| crystal | space group | case | theory | remark | result |
|---|---|---|---|---|---|
| wurtzite ZnO | No. 186 | substitutional Ru impurity at the Zn site, charge +3, spin 1/2, about Cs symmetry, nucleus: O with 1 Ru at 1.77 Å and 2 Zn at 2.17 Å, 1.77 Å from the atom with the most spin | DFT-HSE06 | the sign means little, as η is near 1 | electric quadrupole interaction constant eQV_zz/h of O-17 -4.44 MHz; quadrupolar asymmetry parameter ηQ 0.92 |
| Ga/Sb-substituted TiO2 with the α-PbO2 crystal structure (4 Ti-site Ga and 4 Ti-site Sb per 8 f.u.) | - | most stable of the configurations tested, unstressed | HSE06 on r2SCAN+rVV10 geometries | the same calculation in r2SCAN+rVV10 missed its lab check; these methods wrongly put other TiO2 phases below rutile; the α-PbO2-type cell's phonons weren't tested | energy relative to rutile 55.8 meV per formula unit |
| the reaction Co(CO)* → Co* + CO* on Co/Si-terminated CoSi(100) precovered with 9.4 SiCl per nm² | - | 1.17 nm² cell | harmonic transition-state theory on optB88-vdW//rev-vdW-DF2 | the same calculation in rev-vdW-DF2 missed its lab check on clean surfaces' barriers; the layer rearranges into a higher form than its reference, and a lower one may exist; the barrier may be too high, as the path starts above the reactants' lowest state | 200 °C forward rate constant, log10(k/s⁻¹) -1.9; 300 °C forward rate constant, log10(k/s⁻¹) 1.0; 400 °C forward rate constant, log10(k/s⁻¹) 3.1; common logarithm of the rate constant of the back reaction in s⁻¹ per site, at 300 °C and unit coverages 4.2 |
| the aqueous cleavage of the Si-N bond of SiF2-NH in the ring SiF2NH(SiH2NH)2 (a cluster model of silicon nitride) by F⁻ | - | 3 further explicit waters, etchant at 1 mol/L, associative path | ωB97M-V/SMD//B3LYP-D4 | this method missed its lab check | free energy of adduct intermediate IM3 with respect to the isolated reactants at 25 °C -0.3 kJ mol⁻¹; G(TS4) − G(separated reactants) for Si-N cleavage at 25 °C 3.0 kJ mol⁻¹; Gibbs free energy change from the separated reactants to the product complex at 25 °C -44.1 kJ mol⁻¹ |
| a-InGaZnO4 surface at a coverage of 6.9 OH/nm² | - | band of the O-H stretch of hydrogen-bonded OH bonded to Ga and In (one mode per cell), in-plane cell area of 1.2 nm² | DFT-PBEsol | not checked against measurements; one small patch, and a learned potential made the glass | IR band intensity per simulation cell (electric field along the surface normal) 8.0 km/mol |
| half-Heusler RuHfSb | - | DFT-r2SCAN optimised crystal structure | HSE06 + Boltzmann transport with a constant mean free path | the same calculation in r2SCAN missed its lab check | ordinary Hall coefficient for ωcτ ≪ 1 at 295 K (RH < 0 for electrons) 2.12 ×10⁻¹⁰ m³/C |
| clean Pt(111) single-crystal surface | - | ordered monolayer of the thiol C12H10S (R-SH → RS* + ½ H2, R = biphenyl-4-yl), grafting density 4.28 molecules/nm², 2 per simulation cell | rev-vdW-DF2 | this kind of calculation missed its lab check | d_SAM (top uncoated-surface atom to top adsorbate atom, excl. H) 9.2 Å |
| amorphous multicomponent oxide with In, Ga and Zn cations in a mole ratio of 5:1:3 | - | O atom (bonded to 2 In and 2 Zn at 1.94 to 2.26 Å), pristine structure from quench run 4 | DFT-r2SCAN | such values missed their lab check; a learned potential made the glass | C_Q(¹⁷O) -0.77 MHz; ηQ 0.75 |
| clean (110) facet of Mo | - | reaction Hf(NMe2)4 → C8H23HfN4* + H* (by C-H scission; Hf(NMe2)4 = tetrakis(dimethylamido)hafnium) at a full inhibitor layer of acetic acid (bound by AcOH → C2H3O* + O* + ½ H2; 3.9 per nm²), at a gas pressure of 10 Pa, in a 1.54 nm² simulation cell | transition-state theory on rev-vdW-DF2//r2SCAN+rVV10 | not checked against measurements; a product has no bond to the surface, and might desorb; with estimated vibrations | log10 of the reverse rate constant in s⁻¹ at 250 °C 8.3 |
| AlN (wurtzite), La content 16.7% of cation sites | - | (0001) thin film, +2% epitaxial strain, one Al40La8N48 SQS supercell, lowest unconstrained path found for ferroelectric switching of 48 f.u. | DFT-r2SCAN | not checked against measurements | barrier height for polarization switching 32.8 meV per formula unit |
| restructured amorphous Si3N4 surface bearing NH2 and NH following uptake of 1.7 HCl per nm² | - | surface area of 1.16 nm² per cell | RPBE//r2SCAN+rVV10 | a rebuilt layer, which a real surface needn't reach; one patch of a glass that a learned potential made | shift of the vacuum level from the unmodified surface, relative to the potential deep in the slab 0.52 eV |
| bromine–molybdenum neutral-atom pair in isolation | - | lowest unrestricted SCF solution located | scalar-relativistic r2SCAN | - | net unpaired electron count at an internuclear distance of 1.4 Å 1; net unpaired electron count at an internuclear distance of 1.5 Å 5; net unpaired electron count at an internuclear distance of 1.6 Å 5; net unpaired electron count at an internuclear distance of 1.8 Å 5; net unpaired electron count at an internuclear distance of 2 Å 5; net unpaired electron count at an internuclear distance of 2.2 Å 5 |
| dissociation of gaseous RuOBr3⁺ into RuOBr2 and Br⁺ | - | - | ωB97M-V//ωB97X-D3(BJ) | not checked against measurements; a ground state's spin is unsure | dissociation energy (T = 0 K) 3.83 eV |
| Al–O bond cleavage in the aluminum silicate cluster model [Al(OH)3–OSi(OH)3]⁻ by aqueous H3PO4 | - | microsolvated by 3 extra waters, 1 mol/L etchant, metal binds the entering ligand first | ωB97M-V/SMD//B3LYP-D4 | this method missed its lab check; the metal has fewer neighbors than in many solids, so may react far more easily than its film; the metal may hold too few waters; ωB97M-V's barriers on metals are below measured ones; forms with a further bridge, which can be much lower, were left out | Gibbs free energy barrier at 25 °C (largest rise from the reactants or any preceding minimum) 44.1 kJ mol⁻¹; per-bond log10 TST rate (rate in s⁻¹) for 1 M etchant at T = 25 °C 5.1 |
| Pd2LuSi | No. 62 | r2SCAN-optimized geometry, lattice parameters a > b > c | DFT-r2SCAN | - | specific Sharvin conductance, (001) plane 0.202 ×10¹⁵ S/m²; specific Sharvin conductance, (100) plane 0.226 ×10¹⁵ S/m²; specific Sharvin conductance, (010) plane 0.353 ×10¹⁵ S/m²; specific Sharvin conductance, (110) plane 0.287 ×10¹⁵ S/m²; specific Sharvin conductance, (101) plane 0.217 ×10¹⁵ S/m²; specific Sharvin conductance, (011) plane 0.260 ×10¹⁵ S/m² |
| gas-phase protolysis Ru(C2H5)Cp(CO)2 + HCOOH → Ru(HCOO)Cp(CO)2 + C2H6 | - | - | r2SCAN-D4//ωB97X-D3(BJ) | the same calculation in ωB97M-V missed its lab check on activation energies; one step's saddle wasn't found in DFT | enthalpy of the singlet transition state for step 1 of 2 relative to the separated reactants at 298 K 97.1 kJ mol⁻¹ |
| amorphous SiO2 with 4.1 OH per nm² | - | reaction [C2H3O2]* + Ru(tmm)(CO)3 → [C2H3O2]Ru(tmm)(CO)2* + CO (Ru(tmm)(CO)3 = tricarbonyl(trimethylenemethane)ruthenium) at a full inhibitor layer of acetic acid (bound by AcOH + OH* → C2H3O2* + H2O; 3.4 per nm²), less one molecule per cell,, 1.45 nm² cell | HSE06-D3(BJ)//r2SCAN+rVV10 | not checked against measurements; one patch of a glass that a learned potential made; the slab has a lower form | energy of the adsorbed products relative to the separated reactants 0.75 eV; E(separated products) − E(separated reactants) 0.95 eV |
| hydroxylated monoclinic ZrO2(-111), with 4.5 bridging OH per nm² | - | H2O adsorbed on a full inhibitor layer of butanal (bound by butanal + H* → C4H9O*; 3.0 per nm²), 1.33 nm² cell | r2SCAN+rVV10 | - | nearest-neighbour distance from the molecule's O to surface Zr 2.35 Å; nearest-neighbour distance from the molecule's H to surface O 1.62 Å; maximum O-H bond elongation upon adsorption 5 %; total Bader charge of the adsorbed molecule 0.00 e |
| the reaction CHCHCHC* → CCHCHC* + H* on Si-terminated C54-TiSi2(111) | - | - | r2SCAN+rVV10//rev-vdW-DF2 | the same calculation in rev-vdW-DF2 missed its lab check; the surface itself rearranges | reaction barrier measured from the adsorbed reactant 1.17 eV |
| amorphous oxide of In and Ga in the atomic ratio 2:1 | - | Ga atom (bonded to 4 O; 2.62 Å from the defect) at interstitial H (charge +1; as a hydroxyl; nearest metals In at 2.5 Å, In at 2.6 Å, Ga at 2.6 Å, In at 2.6 Å and In at 2.7 Å) | DFT-r2SCAN | such values missed their lab check; a learned potential made the glass | gallium-71 quadrupolar coupling C_Q 37.4 MHz; ηQ 0.26 |
| C6H6* + O* → cyclo[CCHCHCHCHCH]* + OH* on the Ir(111) surface | - | - | rev-vdW-DF2 | not checked against measurements | ΔEr (each adsorbed species calculated separately) 0.82 eV |
| TiB2 | No. 191 | one H atom captured by the Ti monovacancy | r2SCAN+rVV10 on rescaled r2SCAN geometries | not checked against measurements | log₁₀(N_vac/N_host) for a trapped H fraction of 0.5 at T = 100 °C -17.5; log₁₀(N_vac/N_host) for a trapped H fraction of 0.5 at T = 400 °C -10.2; log₁₀(N_vac/N_host) for a trapped H fraction of 0.5 at T = 800 °C -6.8 |
| electron-induced heterolysis MgH(OH) → MgH⁺ + OH⁻ in the gas phase | - | - | r2SCAN-D4//ωB97X-D3(BJ) | not checked against measurements | thermochemical reaction threshold ΔE(0 K) 10.02 eV |
| AlHMe2 adsorbed on bare Si(100), with buckled dimers (p(2×2)) | - | non-dissociative adsorption, θ = 0.85 nm⁻² | r2SCAN+rVV10 | this method missed its lab check; counts from the monomer, though the vapour can be largely dimers; at best metastable, as a reacted form is lower in r2SCAN+rVV10 | ΔE_ads (negative means binding) -1.52 eV |